Within HSE06 on r²SCAN geometries, an H atom (neighbours Ga at 1.53 Å (which has 4 O); nearest O at 2.70 and 2.73 Å; H at 2.10 Å) at an O vacancy holding two H (charge 0; as two H on metals; the missing O was bonded to 1 In and 2 Ga; nearest metals Ga at 2.1 Å, Ga at 2.4 Å, In at 2.5 Å, Ga at 2.9 Å and Ga at 3.3 Å) in a-In–Ga–Zn–O with cation ratio In:Ga:Zn = 1:4:1 (remark: such values missed their lab check, which had only other elements; a learned potential made the glass) is found to have a C_Q (e²qQ/h) of ²H of 0.084 MHz and a quadrupolar asymmetry of 0.05.